First-principles data

r2SCAN with semicore states gives an O atom (bonded to 1 In and 2 Ga at 1.84 to 2.26 Å) in InGaZnO₄ (amorphous, low density, 5.53 g/cm³) (no defects, quench #1) (remark: such values missed their lab check; a learned potential made the glass) a ¹⁷O quadrupolar coupling constant C_Q of 4.99 MHz.